First-principles data

rev-vdW-DF2 + harmonic transition-state theory predicts that nitrogen in-diffusion at the stepped Ru(10$\bar{1}$5) surface (θ_N = 1.0 atoms/nm², lowest surface minimum → lowest subsurface minimum ≤ 2.15 Å deep) (remark: this method missed its lab check) has a decadic logarithm of the 200 °C rate coefficient in s⁻¹ of -5.0, a decadic logarithm of the 300 °C rate coefficient in s⁻¹ of -1.8 and a decadic logarithm of the 400 °C rate coefficient in s⁻¹ of 0.4. r2SCAN+rVV10 + harmonic transition-state theory on rescaled rev-vdW-DF2 geometries and vibrations gives outward N diffusion at the mixed Si/Ti-terminated (131) surface of C54-TiSi$_{2}$ (axes a < b < c, the most weakly bound atom of an adsorbed layer of 9.5 N atoms/nm² (7 per cell), with the others left on the surface, from its most stable site up to 2.15 Å deep to that on the surface) (remark: not checked against measurements; the layer reconstructs the surface, and other reconstructions may be lower; a lower route may have been missed) a decadic logarithm of the 200 °C rate coefficient in s⁻¹ of -11.2, a decadic logarithm of the 300 °C rate coefficient in s⁻¹ of -7.0 and a decadic logarithm of the 400 °C rate coefficient in s⁻¹ of -4.0. RPBE + harmonic transition-state theory on rescaled rev-vdW-DF2 geometries and vibrations predicts that migration of the B atom deeper into Mo at its (111) surface (B areal density 1.9 nm⁻², from the energetically preferred site in the top 2.15 Å to that 2.15–4.3 Å below the surface) (remark: not checked against measurements; a host atom moved far off its site) has a decadic logarithm of the 200 °C rate coefficient in s⁻¹ of -9.3, a decadic logarithm of the 300 °C rate coefficient in s⁻¹ of -5.5 and a decadic logarithm of the 400 °C rate coefficient in s⁻¹ of -2.8. RPBE + harmonic transition-state theory on rescaled rev-vdW-DF2 geometries and vibrations predicts that out-diffusion of oxygen at the stepped (211) surface of rhodium (O coverage 5.6 atoms/nm² (4 per cell), most weakly bound atom moving from its most stable subsurface site (depth ≤ 2.15 Å) to its most stable surface site, the rest staying adsorbed) (remark: not checked against measurements) has a decadic logarithm of the 200 °C rate coefficient in s⁻¹ of 8.9, a decadic logarithm of the 300 °C rate coefficient in s⁻¹ of 9.7 and a decadic logarithm of the 400 °C rate coefficient in s⁻¹ of 10.2. RPBE + harmonic transition-state theory on rescaled rev-vdW-DF2 geometries and vibrations gives outward N diffusion at NiSi(010) (Ni/Si termination) (in the b < a < c setting, N surface density 1.7 atoms/nm², from the most stable site in the top 2.15 Å to the most stable adsorbed site) (remark: not checked against measurements; a host atom moved far off its site; metastable, as a structure with a displaced host atom lies lower; a whole plane shifted sideways, so it may depend on the slab's size) a decadic logarithm of the 200 °C rate coefficient in s⁻¹ of 12.2, a decadic logarithm of the 300 °C rate coefficient in s⁻¹ of 12.3 and a decadic logarithm of the 400 °C rate coefficient in s⁻¹ of 12.4. transition-state theory on r2SCAN+rVV10 gives the reaction Sr-O + NH3 → Sr-NH2 + H-O of one molecule with one Sr-O bond in glassy SrTiO$_{3}$ (at one 2.61 Å Sr–O bond chosen for a low-energy product, with the attacked Sr bonded to 8 O and the leaving O bonded to 1 Ti and 3 Sr at 87°, 104° and 159° to the bond) (remark: not checked against measurements; a learned potential made the glass; other bonds change too; the search is unsure in glasses with a metal; the attacked bond doesn't fully break; no tunnelling or back reaction) a common logarithm of the rate constant in s⁻¹ at T = 400 °C, given a molecule neighboring the bond of 12.1, a log10(r/s⁻¹) for the per-bond rate r at 400 °C and an equilibrium gas pressure of 1 bar of 1.2, a common logarithm of the rate constant in s⁻¹ at T = 900 °C, given a molecule neighboring the bond of 12.6 and a log10(r/s⁻¹) for the per-bond rate r at 900 °C and an equilibrium gas pressure of 1 bar of 2.7. RPBE + harmonic transition-state theory on rescaled rev-vdW-DF2 geometries and vibrations gives outward F diffusion at CoSi$_{2}$(110) (Co/Si termination) (9.9 fluorine adatoms per square nanometer (8 per cell), all left on the surface but the most weakly bound, which reaches its best buried site no deeper than 2.15 Å from its best site 2.15 to 4.3 Å down) (remark: not checked against measurements; the shallow and deep sites lie at nearly one depth; the layer reconstructs the surface, and other reconstructions may be lower; a host atom moved far off its site) a decadic logarithm of the 200 °C rate coefficient in s⁻¹ of 5.8, a decadic logarithm of the 300 °C rate coefficient in s⁻¹ of 7.0 and a decadic logarithm of the 400 °C rate coefficient in s⁻¹ of 7.9. RPBE + harmonic transition-state theory on rescaled rev-vdW-DF2 geometries and vibrations predicts that outward migration of nitrogen at the Si-terminated (112) face of tetragonal WSi$_{2}$ (4.8 nitrogen adatoms per square nanometer (4 per cell), all left on the surface but the most weakly bound, which reaches its best buried site no deeper than 2.15 Å from its best site 2.15 to 4.3 Å down) (remark: not checked against measurements) has a decadic logarithm of the 200 °C rate coefficient in s⁻¹ of 6.8, a decadic logarithm of the 300 °C rate coefficient in s⁻¹ of 7.9 and a decadic logarithm of the 400 °C rate coefficient in s⁻¹ of 8.7. r2SCAN+rVV10 + harmonic transition-state theory on rescaled rev-vdW-DF2 geometries and vibrations predicts that S migration toward the interior of TiSi at its Si/Ti-terminated (210) facet (axes b < c < a, 1.0 S atoms/nm², from its most stable site on the surface to that up to 2.15 Å deep) (remark: not checked against measurements; the saddle leads to a state with a displaced host atom) has a decadic logarithm of the 200 °C rate coefficient in s⁻¹ of -32.4, a decadic logarithm of the 300 °C rate coefficient in s⁻¹ of -24.6 and a decadic logarithm of the 400 °C rate coefficient in s⁻¹ of -19.1. transition-state theory on r2SCAN+rVV10 predicts that the reaction W-O + H2S → W-SH + H-O of one molecule with one W-O bond in glassy WO$_{3}$ (one typical bond, r = 1.81 Å, θ(W–O–W) = 124°, nearest neighbors of attacked W: 4 O, of leaving O: 2 W) (remark: not checked against measurements; a learned potential made the glass; its cells are open ones, with large voids; may be several orders of magnitude too high; the search is unsure in glasses with a metal; the attacked bond doesn't fully break; no tunnelling or back reaction) has a common logarithm of the rate constant in s⁻¹ at T = 25 °C, given a molecule neighboring the bond of -6.4 and a log10(r/s⁻¹) for the per-bond rate r at 25 °C and an equilibrium gas pressure of 1 bar of -7.1. transition-state theory on r2SCAN+rVV10 gives the reaction Ge-Se + HCl → Ge-Cl + H-Se of one molecule with one Ge-Se bond in glassy GeSe (at one Ge–Se bond taken as typical, 2.43 Å long and at 104° to the leaving atom's other bond, attacked Ge coordinated to 2 Se and 1 Ge, leaving Se to 2 Ge) (remark: not checked against measurements; a learned potential made the glass; may be several orders of magnitude too high; the attacked bond doesn't fully break; no tunnelling or back reaction) a common logarithm of the rate constant in s⁻¹ at T = 25 °C, given a molecule neighboring the bond of 3.0 and a log10(r/s⁻¹) for the per-bond rate r at 25 °C and an equilibrium gas pressure of 1 bar of -9.6. rev-vdW-DF2 + harmonic transition-state theory gives outward diffusion of Cl at the Si/Ti-terminated Ti5Si3(0001) surface (2.1 Cl atoms/nm², from its most stable site up to 2.15 Å deep to that on the surface) (remark: not checked against measurements; run without spin, though it may be magnetic) a decadic logarithm of the 200 °C rate coefficient in s⁻¹ of -6.8, a decadic logarithm of the 300 °C rate coefficient in s⁻¹ of -3.4 and a decadic logarithm of the 400 °C rate coefficient in s⁻¹ of -1.0. RPBE + harmonic transition-state theory on rescaled rev-vdW-DF2 geometries and vibrations predicts that migration of the P atom deeper into Cu at its (100) surface (1.7 P atoms/nm² coverage, out of the favoured surface site into the favoured site 2.15 to 4.3 Å below the surface) (remark: not checked against measurements; the saddle leads to a state with a displaced host atom) has a decadic logarithm of the 200 °C rate coefficient in s⁻¹ of -18.7, a decadic logarithm of the 300 °C rate coefficient in s⁻¹ of -13.2 and a decadic logarithm of the 400 °C rate coefficient in s⁻¹ of -9.4. transition-state theory on r2SCAN+rVV10 predicts that the reaction La-O + H2 → La-H + H-O of one molecule with one La-O bond in glassy La$_{2}$Si$_{2}$O$_{7}$ (attack at La in 8-fold O coordination, breaking a typical 2.64 Å bond to O, which has 1 Si and 3 La nearest neighbors and bond angles of 94°, 98° and 113° with that bond) (remark: not checked against measurements; a learned potential made the glass; other bonds change too; the search is unsure in glasses with a metal; the attacked bond doesn't fully break; no tunnelling or back reaction) has a common logarithm of the rate constant in s⁻¹ at T = 400 °C, given a molecule neighboring the bond of -2.9, a log10(r/s⁻¹) for the per-bond rate r at 400 °C and an equilibrium gas pressure of 1 bar of -9.9, a common logarithm of the rate constant in s⁻¹ at T = 900 °C, given a molecule neighboring the bond of 3.5 and a log10(r/s⁻¹) for the per-bond rate r at 900 °C and an equilibrium gas pressure of 1 bar of -3.0. transition-state theory on r2SCAN+rVV10 predicts that the reaction Si-O + NH3 → Si-NH2 + H-O of one molecule with one Si-O bond in glassy Hf$_{2}$Si$_{2}$O$_{5}$N$_{2}$ (attack on Si bonded to 2 O and 2 N at one representative 1.6 Å bond, displacing O bonded to 1 Si and 2 Hf at 94° and 154° to the breaking bond) (remark: not checked against measurements; a learned potential made the glass; other bonds change too; may be several orders of magnitude too high; the search is unsure in glasses with a metal; the highest of 3 saddles; includes the molecule's move from another atom, where it may react more easily; rough, as the saddle's unstable mode wasn't resolved; a higher saddle may lie on the way; no tunnelling or back reaction) has a common logarithm of the rate constant in s⁻¹ at T = 25 °C, given a molecule neighboring the bond of -23.9. transition-state theory on r2SCAN+rVV10 predicts that the reaction Zn-O + H2 → Zn-H + H-O of one molecule with one Zn-O bond in glassy InGaZnO$_{4}$ (at one 1.99 Å bond picked for a low product, with the attacked Zn bonded to 4 O, and the leaving O to 1 Ga, 1 Zn and 1 In at angles of 100° and 116° to the bond) (remark: not checked against measurements; a learned potential made the glass; other bonds change too; the search is unsure in glasses with a metal; reducing the cations instead may be far more favourable; no tunnelling or back reaction) has a common logarithm of the rate constant in s⁻¹ at T = 400 °C, given a molecule neighboring the bond of 10.0 and a common logarithm of the rate constant in s⁻¹ at T = 900 °C, given a molecule neighboring the bond of 11.5. RPBE + harmonic transition-state theory on rescaled rev-vdW-DF2 geometries and vibrations gives boron in-diffusion at the Mo/Si-terminated tetragonal MoSi$_{2}$(110) surface (θ_B = 1.9 atoms/nm², lowest surface minimum → lowest subsurface minimum ≤ 2.15 Å deep) (remark: not checked against measurements; the highest saddle may be that of a move along the surface; the saddle leads to a state with a displaced host atom) a decadic logarithm of the 200 °C rate coefficient in s⁻¹ of 10.5, a decadic logarithm of the 300 °C rate coefficient in s⁻¹ of 10.9 and a decadic logarithm of the 400 °C rate coefficient in s⁻¹ of 11.3. transition-state theory on r2SCAN+rVV10 gives the reaction Si-O + HBr → Si-Br + H-O of one molecule with one Si-O bond in amorphous organosilicate dielectric (SiCOH) averaging 0.33 methyl groups per silicon atom (simulated as Si$_{30}$C$_{10}$O$_{55}$H$_{30}$) (one typical bond, r = 1.61 Å, θ(Si–O–Si) = 138°, nearest neighbors of attacked Si: 4 O, of leaving O: 2 Si) (remark: not checked against measurements; the glass is a bond-switching model; may be several orders of magnitude too high; rough, as the saddle's unstable mode wasn't resolved; no tunnelling or back reaction) a common logarithm of the rate constant in s⁻¹ at T = 25 °C, given a molecule neighboring the bond of -25.1 and a log10(r/s⁻¹) for the per-bond rate r at 25 °C and an equilibrium gas pressure of 1 bar of -25.5. RPBE + harmonic transition-state theory on rescaled rev-vdW-DF2 geometries and vibrations gives inward transport of C at the Si-terminated RhSi(011) surface (MnP structure type) (cell axes with b < a < c, 1.3 C/nm², from the most stable site within the top 2.15 Å to the most stable site 2.15–4.3 Å below the surface) (remark: not checked against measurements) a decadic logarithm of the 200 °C rate coefficient in s⁻¹ of 1.0, a decadic logarithm of the 300 °C rate coefficient in s⁻¹ of 3.2 and a decadic logarithm of the 400 °C rate coefficient in s⁻¹ of 4.7. BEEF-vdW + harmonic transition-state theory on rescaled rev-vdW-DF2 geometries and vibrations gives outward diffusion of Cl at the Al-terminated γ-TiAl(110) surface (indices of the four-atom cell, 1.5 Cl atoms/nm², from its most stable site 2.15 to 5 Å deep to that up to 2.15 Å deep) (remark: not checked against measurements; metastable, as a structure with a displaced host atom lies lower; the saddle leads to a state with a displaced host atom) a decadic logarithm of the 200 °C rate coefficient in s⁻¹ of -2.3, a decadic logarithm of the 300 °C rate coefficient in s⁻¹ of 0.4 and a decadic logarithm of the 400 °C rate coefficient in s⁻¹ of 2.3. RPBE + harmonic transition-state theory on rescaled rev-vdW-DF2 geometries and vibrations gives inward diffusion of P at the Pd(111) surface (1.7 P atoms/nm², from its most stable site on the surface to that up to 2.15 Å deep) (remark: not checked against measurements) a decadic logarithm of the 200 °C rate coefficient in s⁻¹ of 3.7, a decadic logarithm of the 300 °C rate coefficient in s⁻¹ of 5.3 and a decadic logarithm of the 400 °C rate coefficient in s⁻¹ of 6.4. transition-state theory on r2SCAN+rVV10 gives the reaction Si-C + HBr → Si-Br + H-C of one molecule with one Si-C bond in a-SiOCN (11 at.% H, Si$_{40}$O$_{40}$N$_{18}$C$_{10}$H$_{14}$ supercell) (for one representative 1.84 Å Si–C bond, attacked Si coordinated by 1 O and 3 C, leaving C by 2 H and 2 Si, at 105°, 109° and 114° to the breaking bond) (remark: not checked against measurements; the glass is a bond-switching model; may be several orders of magnitude too high; the highest of 2 saddles; a higher saddle may lie on the way; no tunnelling or back reaction) a common logarithm of the rate constant in s⁻¹ at T = 25 °C, given a molecule neighboring the bond of -40.5 and a log10(r/s⁻¹) for the per-bond rate r at 25 °C and an equilibrium gas pressure of 1 bar of -40.5. r2SCAN+rVV10 + harmonic transition-state theory on rescaled rev-vdW-DF2 geometries and vibrations predicts that F diffusion into the Si-terminated NiSi$_{2}$(111) surface (θ_F = 9.8 nm⁻² (5 atoms/cell), least-bound adatom, IS: lowest on-surface minimum, FS: lowest subsurface minimum at depth ≤ 2.58 Å, rest of the adlayer still adsorbed) (remark: not checked against measurements; metastable, as a structure with another adatom moved lies lower; a lower minimum on the outer side makes the barrier from there higher; the saddle leads to a state with another adatom moved) has a decadic logarithm of the 200 °C rate coefficient in s⁻¹ of -15.1, a decadic logarithm of the 300 °C rate coefficient in s⁻¹ of -10.2 and a decadic logarithm of the 400 °C rate coefficient in s⁻¹ of -6.9. transition-state theory on r2SCAN+rVV10 gives the reaction Na-O + NH3 → Na-NH2 + H-O of one molecule with one Na-O bond in amorphous Na2Si2O5 (at one 2.28 Å bond picked as typical, with the attacked Na bonded to 5 O, and the leaving O to 1 Si and 3 Na at angles of 86°, 99° and 134° to the bond) (remark: not checked against measurements; a learned potential made the glass; other bonds change too; the search is unsure in glasses with a metal; includes the molecule's move from another atom, where it may react more easily; no tunnelling or back reaction) a common logarithm of the rate constant in s⁻¹ at T = 400 °C, given a molecule neighboring the bond of 1.7 and a common logarithm of the rate constant in s⁻¹ at T = 900 °C, given a molecule neighboring the bond of 6.7. r2SCAN+rVV10 + harmonic transition-state theory on rescaled rev-vdW-DF2 geometries and vibrations gives inward diffusion of B at the Ni-terminated δ-Ni2Si(100) surface (axes b < a < c, 1.9 B atoms/nm², from its most stable site on the surface to that up to 2.15 Å deep) (remark: not checked against measurements) a decadic logarithm of the 200 °C rate coefficient in s⁻¹ of 3.8, a decadic logarithm of the 300 °C rate coefficient in s⁻¹ of 5.3 and a decadic logarithm of the 400 °C rate coefficient in s⁻¹ of 6.4. rev-vdW-DF2 + harmonic transition-state theory gives F diffusion into the Si-terminated TaSi$_{2}$(10$\bar{1}$2) surface (θ_F = 9.8 nm⁻² (10 atoms/cell), least-bound adatom, IS: lowest on-surface minimum, FS: lowest subsurface minimum at depth ≤ 2.15 Å, rest of the adlayer still adsorbed) (remark: not checked against measurements; the layer reconstructs the surface, and other reconstructions may be lower; metastable, as a structure with a displaced host atom lies lower; a lower minimum on the outer side makes the barrier from there higher; the saddle leads to a state with another adatom moved) a decadic logarithm of the 200 °C rate coefficient in s⁻¹ of -21.0, a decadic logarithm of the 300 °C rate coefficient in s⁻¹ of -15.1 and a decadic logarithm of the 400 °C rate coefficient in s⁻¹ of -11.0. RPBE + harmonic transition-state theory on rescaled rev-vdW-DF2 geometries and vibrations predicts that diffusion of subsurface P toward the Si-terminated NbSi$_{2}$(10$\bar{1}$2) surface (1.0 P atoms/nm², from the most stable subsurface site within 2.15 Å of the surface to the most stable surface site) (remark: not checked against measurements; a host atom moved far off its site; metastable, as a structure with a displaced host atom lies over 1 eV lower; the saddle leads to a state with a displaced host atom; almost no barrier, so only a formal rate) has a decadic logarithm of the 200 °C rate coefficient in s⁻¹ of 12.6, a decadic logarithm of the 300 °C rate coefficient in s⁻¹ of 12.6 and a decadic logarithm of the 400 °C rate coefficient in s⁻¹ of 12.6. r2SCAN+rVV10 + harmonic transition-state theory on rescaled rev-vdW-DF2 geometries and vibrations predicts that N diffusion into the Al-terminated NiAl(100) surface (θ_N = 4.5 nm⁻² (3 atoms/cell), least-bound adatom, IS: lowest on-surface minimum, FS: lowest subsurface minimum at depth ≤ 2.15 Å, rest of the adlayer still adsorbed) (remark: not checked against measurements) has a decadic logarithm of the 200 °C rate coefficient in s⁻¹ of -9.8, a decadic logarithm of the 300 °C rate coefficient in s⁻¹ of -5.9 and a decadic logarithm of the 400 °C rate coefficient in s⁻¹ of -3.1. transition-state theory on r2SCAN+rVV10 gives the reaction Si-O + NH3 → Si-NH2 + H-O of one molecule with one Si-O bond in glassy Y$_{2}$Si$_{2}$O$_{7}$ (one typical bond, r = 1.67 Å, θ(Si–O–Si) = 123°, nearest neighbors of attacked Si: 4 O, of leaving O: 2 Si) (remark: not checked against measurements; a learned potential made the glass; other bonds change too; may be several orders of magnitude too high; the search is unsure in glasses with a metal; includes the molecule's move from another atom, where it may react more easily; rough, as the saddle's unstable mode wasn't resolved; no tunnelling or back reaction) a common logarithm of the rate constant in s⁻¹ at T = 25 °C, given a molecule neighboring the bond of 3.6. transition-state theory on r2SCAN+rVV10 gives the reaction Si-H + NH3 → Si-NH2 + H2 of one molecule with one Si-H bond in amorphous H$_{12}$Si$_{108}$ (a-Si:H, 10 at.% H) (for a typical Si–H bond of 1.5 Å, d(Si–H) = 1.50 Å and d(Si–Si) = 2.30, 2.32, 2.32 Å at the attacked Si, departing H coordinated to 1 Si) (remark: not checked against measurements; a learned potential made the glass; other bonds change too; may be several orders of magnitude too high; the highest of 2 saddles; includes the molecule's move from another atom, where it may react more easily; no tunnelling or back reaction) a common logarithm of the rate constant in s⁻¹ at T = 25 °C, given a molecule neighboring the bond of -11.7. transition-state theory on r2SCAN+rVV10 predicts that the reaction Si-Si + CH3OH → Si-OCH3 + H-Si of one molecule with one Si-Si bond in hydrogenated amorphous silicon carbide (SiC:H) with 42% H (modelled as Si40C44H60) (at one 2.47 Å bond picked as typical, with the attacked Si bonded to 3 C and 1 Si, and the leaving Si to 3 C and 1 Si at angles of 101°, 110° and 119° to the bond) (remark: not checked against measurements; the glass is a bond-switching model; may be several orders of magnitude too high; no tunnelling or back reaction) has a common logarithm of the rate constant in s⁻¹ at T = 25 °C, given a molecule neighboring the bond of 0.8 and a log10(r/s⁻¹) for the per-bond rate r at 25 °C and an equilibrium gas pressure of 1 bar of -44.1. rev-vdW-DF2 + harmonic transition-state theory gives N migration toward the interior of RhAl at its Al/Rh-terminated (110) facet (θ_N = 1.3 atoms/nm², lowest surface minimum → lowest subsurface minimum ≤ 2.15 Å deep) (remark: not checked against measurements) a decadic logarithm of the 200 °C rate coefficient in s⁻¹ of -5.6, a decadic logarithm of the 300 °C rate coefficient in s⁻¹ of -2.5 and a decadic logarithm of the 400 °C rate coefficient in s⁻¹ of -0.2.